Calculated properties

Calculations on a nearest-neighbor V_Hf–V_O pair in monoclinic hafnium dioxide (P21/c) (O site with 3 Hf ligands, mean bond length 2.08 Å, net spin moment 1 μB when the charge is +1 and 0 μB when it is 0) with HISS yield a ΔQ (+1/0) of 4.66 amu^½ Å and a maximum atomic displacement between charge states +1 and 0 of 0.42 Å.

Calculations on the ligand transfer F* + AlCl2(CH3) → Cl* + AlFCl(CH3), which hands Cl to a top Al atom (originally bonded to 2 O and 2 F) on fluorine-passivated α-Al2O3(0001) with 10.2 fluorine atoms per nm² (in-plane supercell area: 1.37 nm2) with rev-vdW-DF2//r²SCAN+rVV10 (remark: r2SCAN+rVV10 missed its lab check on barriers; a higher saddle may lie on the way; a lower path may exist; the starting site has a lower form) yield a barrier height measured from the adsorbed state of 0.62 eV, a relative energy of the transition state, with the separated reactants as zero of -0.82 eV and a reverse activation barrier relative to the adsorbed products of 0.30 eV.

Calculations on the reaction B-N + HBr → B-Br + H-N of one molecule with one B-N bond in a-SiBCN containing 8 at.% H (Si28B24N54C8H10 cell) (at one 1.47 Å bond picked for a low product, with the attacked B bonded to 3 N, and the leaving N to 3 B at angles of 96° and 118° to the bond, with the molecule beside it, before it reacts) with r²SCAN+rVV10 (remark: the glass is a bond-switching model) yield a r(B_attacked–N_leaving) of 1.47 Å, a separation between the B under attack and the incoming molecule's Br of 3.98 Å, a distance between the Br of the molecule and the transferred H of 1.44 Å and a d(N_leaving–H_transferred) of 3.89 Å.

With r²SCAN with half a core hole, we obtain for an O atom (of a hydroxyl; neighbours Zn at 2.06 Å (which has 4 O), In at 2.23 Å (6 O), In at 2.31 Å (6 O); H at 0.980 Å; 0.98 Å from the defect) at interstitial H (charge +1; as a hydroxyl; nearest metals In at 2.6 Å, Zn at 2.6 Å, In at 2.7 Å, In at 3.1 Å and In at 3.2 Å) in amorphous In-Zn-O with In:Zn = 2:1 (1 eV broadening, energies calibrated against the measured ZnO peak) (remark: not checked against measurements; a learned potential made the glass; includes a lasting rearrangement of the glass) a σ_peak of the O K-edge absorption (single peak) of 1.16 Mb.

With DFT-r2SCAN, we obtain for diffusion of the pair of substitutional Mg and a vacancy on Al sites in bulk L12 Al3Sc (remark: not checked against measurements) an activation barrier for migration of 1.09 eV.

Calculations on H trapped at a vacancy of Hf in HfB2 (P6/mmm) (H next to 1 B) with DFT-r2SCAN yield a shortest H-B interatomic distance of 1.34 Å, a distance from H to the nearest occupied ideal B lattice site of 1.39 Å and a shortest H–V_Hf distance of 1.5 Å.

Calculations on AlH(CH3) adsorbed on Al-terminated RuAl(100) precovered with 1.9 dmbd per nm² (1.61 nm² cell, dmbd: 2,3-dimethylbutadiene) with RPBE//rev-vdW-DF2 (remark: the same calculation in rev-vdW-DF2 missed its lab check on clean surfaces; the program warned about an electronic state) yield a reaction energy for formation from Al(s) and CH4(g) of 0.54 eV.

Calculations on MoCl5 on GaN(0001) with 75% of top Ga sites capped by OH and 25% by H2O (associative (non-dissociative) adsorption at 0.95 nm⁻²) with ωB97M-V//r²SCAN+rVV10 (remark: not checked against measurements; the slab has an unscreened polarization field; the surface is metastable, as it has a lower form; at best metastable, as a reacted form is lower in r2SCAN+rVV10; a bond of the surface opens) yield an adsorption energy (negative if bound) of -1.68 eV.

With r²SCAN-D4//ωB97X-D3(BJ), we obtain for the gas-phase dissociation MnCp(CO)2(OH2) → MnCp(CO)2 + H2O (remark: not checked against measurements; a ground state's spin is unsure) a 0 K bond dissociation energy of 0.71 eV.

Calculations on an In atom (bonded to 6 O; 3.71 Å from the defect) at interstitial H (charge -1; as H on metal; nearest metals In at 1.7 Å, Ga at 2.6 Å, In at 2.8 Å, In at 3.0 Å and In at 3.4 Å) in amorphous In-Ga-O with In:Ga = 2:1 with DFT-r2SCAN (remark: not checked against measurements; a learned potential made the glass; usually not the lowest form at this charge; includes a lasting rearrangement of the glass; without the cell's charged background, about 0.2 eV higher per unit of positive charge; with the core hole its sign may differ) yield an initial-state In 1s core-level binding energy shift relative to the In average in the defect-free film of -0.28 eV and an initial-state ΔBE(In 1s) vs. the same atom without the defect of 0.07 eV.

Calculations on CH4 on clean GaP(110) (associative (non-dissociative) adsorption at 0.80 nm⁻²) with RPBE-D3//r²SCAN+rVV10 (remark: the same calculation in r2SCAN+rVV10 missed its lab check) yield an adsorption energy (negative if bound) of -0.15 eV.

Calculations on the gas-phase conversion of TaBr3F2 to TaBr2F3 via protonolysis by HF with release of HBr with r²SCAN-D4//ωB97X-D3(BJ) (remark: the same calculation in ωB97M-V missed its lab check on transition metals' reaction enthalpies) yield a 298 K reaction enthalpy of -34.6 kJ/mol.

With PBEsol ΔSCF on r²SCAN+rVV10 geometries, we obtain for a Hf atom (in C11H24HfN3; bonded to 3 N and 5 C, and to O of the surface) of reacted HfCp(NMe2)3 (turned into C11H24HfN3 (with H from the slab, on O)) on dimerized Ge(100) (2×1) fully covered by OH/H pairs, one per dimer, with the OH groups in line along one side of the row (adsorbed at an areal density of 0.78/nm²) (remark: its lab check passed, but had no case like this; its calibration, in a metal, may not carry over; other products may be lower; less sure for a transition metal in a compound) a Hf 4f7/2 BE (vs. E_vac of the adsorbate-free surface, one-point calibration to experiment) of 19.85 eV.

Calculations on V_O + H near the interface of a-Al2O3 on a-SiO2 (2.6 Å into the a-Al2O3 from interface 1) with HISS (remark: one site in one model; a metastable level in HSE06; the passivant doesn't stay bonded at the defect; the same calculation in HSE06 missed its lab check) yield a (+2/+1) charge transition level above the VBM of amorphous Al2O3 of 1.40 eV.

With DFT-PBEsol, we obtain for polar orthorhombic (Pca21) Hf0.5Zr0.5O2 with Sr on 3.12% of the cation sites and Ta on 6.25% of the cation sites (stress-free, one quasi-random Zr15Hf14Ta2SrO64 cell, uniform polarization reversal with the polar and spacer layers swapping roles) (remark: the same calculation in r2SCAN+rVV10 missed its lab check; real films switch at far lower fields) a homogeneous-switching coercive field from the path's steepest slope, forward of 12.9 MV/cm and an E_c,int from the path's maximum slope, backward direction of 12.5 MV/cm.

With DFT-PBEsol, we obtain for one Ru atom coadsorbed with 0.25 monolayer of S on Pt(111) (remark: not checked against measurements; the added element's arrangement is assumed) an E_a for hopping along the fast-diffusion direction of 0.739 eV.